Relaxed structures from a DFT study of SiHI2 adsorbed on Si-terminated tetragonal MoSi2(112) precovered with 2.4 (CH3)3CN per nm²

They can include metastable forms and reference structures, such as a clean host or a free molecule. Learned potentials proposed many of the starting structures, and made any amorphous part.

A slab (C16H37I2Mo32N4Si81), relaxed in rev-vdW-DF2 with the first 64 atoms held:
172
Lattice="12.8556 0 0 -0.0108 12.8556 0 0 0 25" pbc="T T F"
Si 0.033 0.033 6
Si 6.461 0.033 6
Si 3.244 3.247 6
Si 9.672 3.247 6
Si 0.028 6.461 6
Si 6.456 6.461 6
Si 3.239 9.675 6
Si 9.667 9.675 6
Si 4.03 0.817 6.673
Si 10.458 0.817 6.673
Si 0.814 4.031 6.673
Si 7.242 4.031 6.673
Si 4.025 7.245 6.673
Si 10.453 7.245 6.673
Si 0.808 10.459 6.673
Si 7.236 10.459 6.673
Mo 1.63 1.631 7.321
Mo 8.058 1.631 7.321
Mo 4.841 4.845 7.321
Mo 11.269 4.845 7.321
Mo 1.624 8.059 7.321
Mo 8.052 8.059 7.321
Mo 4.836 11.273 7.321
Mo 11.263 11.273 7.321
Si 5.657 2.445 7.968
Si 12.085 2.445 7.968
Si 2.44 5.659 7.968
Si 8.868 5.659 7.968
Si 5.652 8.873 7.968
Si 12.079 8.873 7.968
Si 2.435 12.087 7.968
Si 8.863 12.087 7.968
Si 0.015 0.015 8.641
Si 6.443 0.015 8.641
Si 3.226 3.229 8.641
Si 9.654 3.229 8.641
Si 0.01 6.443 8.641
Si 6.438 6.443 8.641
Si 3.221 9.657 8.641
Si 9.649 9.657 8.641
Mo 4.042 0.829 9.289
Mo 10.47 0.829 9.289
Mo 0.826 4.043 9.289
Mo 7.253 4.043 9.289
Mo 4.037 7.257 9.289
Mo 10.465 7.257 9.289
Mo 0.82 10.471 9.289
Mo 7.248 10.471 9.289
Si 1.642 1.643 9.937
Si 8.069 1.643 9.937
Si 4.853 4.857 9.937
Si 11.281 4.857 9.937
Si 1.636 8.071 9.937
Si 8.064 8.071 9.937
Si 4.847 11.285 9.937
Si 11.275 11.285 9.937
Si 5.639 2.427 10.609
Si 12.066 2.427 10.609
Si 2.422 5.641 10.609
Si 8.85 5.641 10.609
Si 5.633 8.855 10.609
Si 12.061 8.855 10.609
Si 2.417 12.069 10.609
Si 8.845 12.069 10.609
Mo 0.024 0.01 11.305
Mo 6.449 0.007 11.291
Mo 3.237 3.23 11.27
Mo 9.65 3.235 11.301
Mo 6.45 6.444 11.289
Mo 0.011 6.461 11.272
Mo 3.231 9.669 11.334
Mo 9.643 9.658 11.279
Si 4.012 0.818 11.811
Si 10.45 0.811 11.856
Si 0.804 4.037 11.856
Si 7.271 4.024 11.873
Si 10.435 7.241 11.859
Si 4.026 7.255 11.87
Si 7.246 10.43 11.867
Si 0.798 10.479 11.914
Si 4.809 4.805 12.572
Si 1.634 1.637 12.712
Si 8.05 1.583 12.657
Si 11.274 4.854 12.716
Si 1.606 8.024 12.656
Si 8.044 8.025 12.691
Si 4.807 11.253 12.661
Si 11.243 11.266 12.684
Mo 12.083 2.463 13.14
Mo 2.42 5.626 13.137
Mo 8.818 12.037 13.15
Mo 5.627 2.411 13.169
Mo 8.838 5.638 13.206
Mo 5.653 8.812 13.196
Mo 12.038 8.867 13.161
Mo 2.425 12.071 13.226
Si 9.719 9.461 13.834
Si 6.511 0.036 13.908
Si 12.701 0.142 13.877
Si 9.742 3.05 13.867
Si 3.257 3.268 13.873
Si 0.101 6.43 13.881
Si 6.464 6.448 13.893
Si 3.094 9.72 13.932
Si 4.141 0.699 14.238
Si 10.402 0.758 14.34
Si 6.991 4.119 14.334
Si 4.116 6.96 14.315
Si 7.049 10.563 14.34
Si 10.644 7.055 14.366
Si 0.919 3.896 14.472
Si 0.822 10.289 14.47
N 8.709 4.068 14.935
N 4.15 8.667 14.946
N 8.777 10.519 14.944
N 0.862 12.067 15.023
H 11.16 11.18 15.907
H 2.221 1.413 16.076
H 10.977 4.727 16.189
H 3.875 10.948 16.333
H 12.627 1.459 16.369
C 8.916 4.112 16.442
H 6.373 8.071 16.363
C 4.323 8.822 16.443
H 5.6 10.587 16.409
C 9.12 10.634 16.42
H 10.775 2.978 16.503
H 10.983 9.5 16.46
C 0.993 12.514 16.499
H 9.114 12.81 16.527
H 8.444 1.988 16.562
H 8.906 6.283 16.578
H 2.138 8.809 16.645
C 10.628 10.53 16.615
H 3.16 12.832 16.567
C 2.236 0.529 16.733
H 8.668 8.517 16.674
H 11.695 0.002 16.785
C 10.4 3.981 16.756
Si 1.184 4.239 16.828
H 7.298 5.539 16.794
H 5.163 6.851 16.834
C 4.615 10.277 16.792
H 7.518 12.075 16.806
C 12.654 0.511 16.926
H 7.061 3.048 16.934
H 2.92 7.253 16.937
C 5.45 7.911 16.933
C 8.373 5.423 17.009
C 8.599 11.954 16.986
C 8.151 2.928 17.052
C 3.023 8.336 17.09
C 8.464 9.476 17.175
H 7.381 9.617 17.249
H 2.02 10.739 17.218
H 0.248 10.592 17.259
C 1.09 11.284 17.401
I 3.626 4.187 17.455
H 10.882 10.83 17.643
I 0.173 6.36 17.746
H 2.24 0.886 17.775
H 0.613 3.23 17.777
H 10.577 4.156 17.828
H 4.603 10.425 17.883
H 12.756 0.754 17.995
H 5.644 8.099 18
H 8.375 2.849 18.128
H 8.505 5.434 18.102
H 8.77 11.981 18.074
H 3.024 8.524 18.175
H 8.869 9.423 18.198
H 1.095 11.603 18.455

A slab (C16H37I2Mo32N4Si81), relaxed in rev-vdW-DF2 with the first 64 atoms held:
172
Lattice="12.8556 0 0 -0.0108 12.8556 0 0 0 25" pbc="T T F"
Si 0.033 0.033 6
Si 6.461 0.033 6
Si 3.244 3.247 6
Si 9.672 3.247 6
Si 0.028 6.461 6
Si 6.456 6.461 6
Si 3.239 9.675 6
Si 9.667 9.675 6
Si 4.03 0.817 6.673
Si 10.458 0.817 6.673
Si 0.814 4.031 6.673
Si 7.242 4.031 6.673
Si 4.025 7.245 6.673
Si 10.453 7.245 6.673
Si 0.808 10.459 6.673
Si 7.236 10.459 6.673
Mo 1.63 1.631 7.321
Mo 8.058 1.631 7.321
Mo 4.841 4.845 7.321
Mo 11.269 4.845 7.321
Mo 1.624 8.059 7.321
Mo 8.052 8.059 7.321
Mo 4.836 11.273 7.321
Mo 11.263 11.273 7.321
Si 5.657 2.445 7.968
Si 12.085 2.445 7.968
Si 2.44 5.659 7.968
Si 8.868 5.659 7.968
Si 5.652 8.873 7.968
Si 12.079 8.873 7.968
Si 2.435 12.087 7.968
Si 8.863 12.087 7.968
Si 0.015 0.015 8.641
Si 6.443 0.015 8.641
Si 3.226 3.229 8.641
Si 9.654 3.229 8.641
Si 0.01 6.443 8.641
Si 6.438 6.443 8.641
Si 3.221 9.657 8.641
Si 9.649 9.657 8.641
Mo 4.042 0.829 9.289
Mo 10.47 0.829 9.289
Mo 0.826 4.043 9.289
Mo 7.253 4.043 9.289
Mo 4.037 7.257 9.289
Mo 10.465 7.257 9.289
Mo 0.82 10.471 9.289
Mo 7.248 10.471 9.289
Si 1.642 1.643 9.937
Si 8.069 1.643 9.937
Si 4.853 4.857 9.937
Si 11.281 4.857 9.937
Si 1.636 8.071 9.937
Si 8.064 8.071 9.937
Si 4.847 11.285 9.937
Si 11.275 11.285 9.937
Si 5.639 2.427 10.609
Si 12.066 2.427 10.609
Si 2.422 5.641 10.609
Si 8.85 5.641 10.609
Si 5.633 8.855 10.609
Si 12.061 8.855 10.609
Si 2.417 12.069 10.609
Si 8.845 12.069 10.609
Mo 0.011 6.448 11.243
Mo 0.018 0.029 11.328
Mo 6.45 0.013 11.292
Mo 3.227 3.233 11.263
Mo 9.66 3.231 11.29
Mo 6.454 6.442 11.305
Mo 3.213 9.662 11.313
Mo 9.658 9.667 11.284
Si 4.015 7.225 11.845
Si 10.457 7.22 11.822
Si 3.998 0.824 11.876
Si 10.48 0.816 11.872
Si 0.812 4.016 11.857
Si 7.241 4.045 11.881
Si 0.813 10.467 11.895
Si 7.23 10.464 11.88
Si 8.024 1.599 12.6
Si 1.593 8.019 12.606
Si 8.066 8.02 12.637
Si 1.62 1.644 12.731
Si 4.805 4.826 12.703
Si 11.265 4.838 12.662
Si 4.816 11.272 12.723
Si 11.218 11.27 12.665
Mo 2.367 5.629 13.134
Mo 5.651 8.84 13.139
Mo 12.043 8.822 13.135
Mo 5.639 2.434 13.153
Mo 12.05 2.481 13.22
Mo 8.883 5.618 13.21
Mo 2.401 12.076 13.2
Mo 8.844 12.054 13.194
Si 0.008 6.536 13.798
Si 3.336 9.456 13.839
Si 6.235 0.088 13.872
Si 3.194 3.305 13.883
Si 9.671 3.263 13.901
Si 6.276 6.522 13.892
Si 9.665 9.681 13.891
Si 0.088 12.738 13.92
Si 10.259 0.944 14.315
Si 3.99 7.072 14.326
Si 10.418 7.284 14.29
Si 3.84 0.995 14.4
Si 7.332 3.792 14.364
Si 7.338 10.221 14.371
Si 0.597 10.45 14.376
Si 0.484 4.345 14.516
N 7.354 5.535 14.937
N 7.31 11.97 14.944
N 11.955 0.951 14.975
N 2.32 10.348 14.999
H 8.419 1.334 16.012
H 1.04 2.534 16.116
H 1.52 0.853 16.152
H 4.697 9.798 16.2
H 8.762 7.542 16.255
H 7.015 7.89 16.349
H 9.563 11.648 16.327
C 12.244 1.148 16.447
C 7.499 5.768 16.432
C 7.479 12.256 16.425
H 6.703 1.429 16.464
H 11.291 3.124 16.48
H 9.54 4.996 16.463
H 1.345 8.381 16.545
C 2.559 10.181 16.509
C 0.842 1.579 16.618
H 3.745 8.347 16.583
H 12.452 11.83 16.645
C 7.647 0.9 16.666
H 5.363 6.068 16.702
C 7.816 7.233 16.725
H 3.308 12.218 16.696
H 5.326 12.219 16.728
C 3.857 9.421 16.795
H 8.292 3.793 16.901
H 5.869 4.371 16.853
Si 0.504 4.934 16.878
H 8.47 10.377 16.902
C 8.675 11.462 16.943
H 10.232 1.781 16.96
C 11.261 2.168 17.022
C 8.587 4.853 16.991
H 0.439 9.848 16.986
C 6.159 5.41 17.079
C 1.414 9.341 17.076
H 6.157 10.693 17.152
C 2.596 11.542 17.189
C 6.232 11.787 17.174
H 1.61 12.011 17.161
C 12.008 12.676 17.189
H 10.94 12.475 17.306
I 11.754 6.788 17.511
H 7.928 1.086 17.715
H 1.103 1.677 17.682
I 2.719 5.559 17.829
H 7.909 7.382 17.813
H 0.103 3.95 17.918
H 4.103 9.518 17.864
H 8.882 11.726 17.991
H 11.483 2.355 18.082
H 8.746 5.07 18.058
H 1.587 9.128 18.142
H 6.217 5.529 18.172
H 2.884 11.428 18.246
H 6.284 12.105 18.227
H 12.454 12.722 18.194
